Q: What does MACE-MPA-0 (machine-learned potential) give for Ba2OsBiO6 (R-3) (+1.5% uniaxial strain along [1-100], other dimensions held) (remark: not the ground state)?
A: The E_strain is 2.000 meV per atom and the stress along the uniaxial loading direction (positive for tension) is 2.702 GPa.